[scalar-relativistic Hartree-Fock] Li–Mn pair (neutral atoms, isolated), lowest electronic state found, relative to the separate atoms (remark: not checked against measurements): interaction energy ΔE_int at 2.2 Å = 1.006 eV, interaction energy ΔE_int at 2.4 Å = 0.472 eV
[scalar-relativistic CCSD(T)] Ne–S pair (neutral atoms, isolated), lowest electronic state found, relative to the separate atoms (remark: not checked against measurements): interaction energy ΔE_int at 2.4 Å = 0.296 eV, interaction energy ΔE_int at 2.6 Å = 0.130 eV, interaction energy ΔE_int at 2.8 Å = 0.051 eV
[scalar-relativistic CCSD(T)] B–Mo pair (neutral atoms, isolated), lowest electronic state found, relative to the separate atoms (remark: not checked against measurements): interaction energy ΔE_int at 0.9 Å = 57.18 eV, interaction energy ΔE_int at 1 Å = 33.41 eV, interaction energy ΔE_int at 1.1 Å = 19.25 eV, interaction energy ΔE_int at 1.2 Å = 10.64 eV, interaction energy ΔE_int at 1.3 Å = 5.021 eV, interaction energy ΔE_int at 1.4 Å = 1.641 eV
[scalar-relativistic LDA] Na–Sn pair (neutral atoms, isolated), lowest electronic state found, relative to the separate atoms (remark: not checked against measurements): interaction energy ΔE_int at 0.25 Å = 6092.3 eV, interaction energy ΔE_int at 0.3 Å = 4021.2 eV, interaction energy ΔE_int at 0.35 Å = 2803.5 eV, interaction energy ΔE_int at 0.4 Å = 2002.8 eV, interaction energy ΔE_int at 0.45 Å = 1443.8 eV, interaction energy ΔE_int at 0.5 Å = 1058.0 eV
[scalar-relativistic r2SCAN] an isolated pair of neutral Al and Rh atoms, lowest electronic state found, relative to the separate atoms (remark: not checked against measurements): interaction energy ΔE_int at 1.1 Å = 57.68 eV, interaction energy ΔE_int at 1.2 Å = 34.55 eV, interaction energy ΔE_int at 1.3 Å = 20.21 eV, interaction energy ΔE_int at 1.4 Å = 11.26 eV, interaction energy ΔE_int at 1.5 Å = 5.604 eV, interaction energy ΔE_int at 1.6 Å = 2.014 eV
[scalar-relativistic PBE0] Ru–Ag pair (neutral atoms, isolated), lowest electronic state found, relative to the separate atoms (remark: not checked against measurements): interaction energy ΔE_int at 0.8 Å = 565.5 eV, interaction energy ΔE_int at 0.9 Å = 336.7 eV, interaction energy ΔE_int at 1 Å = 207.7 eV, interaction energy ΔE_int at 1.1 Å = 131.9 eV, interaction energy ΔE_int at 1.2 Å = 85.29 eV, interaction energy ΔE_int at 1.3 Å = 55.31 eV
[scalar-relativistic r2SCAN] H–V pair (neutral atoms, isolated), lowest electronic state found, relative to the separate atoms (remark: not checked against measurements): interaction energy ΔE_int at 0.25 Å = 380.3 eV, interaction energy ΔE_int at 0.3 Å = 258.5 eV
[scalar-relativistic ωB97M-V] S–In pair (neutral atoms, isolated), lowest electronic state found, relative to the separate atoms (remark: not checked against measurements): interaction energy ΔE_int at 0.7 Å = 509.9 eV, interaction energy ΔE_int at 0.8 Å = 304.8 eV, interaction energy ΔE_int at 0.9 Å = 186.4 eV, interaction energy ΔE_int at 1 Å = 117.9 eV, interaction energy ΔE_int at 1.1 Å = 76.58 eV, interaction energy ΔE_int at 1.2 Å = 50.28 eV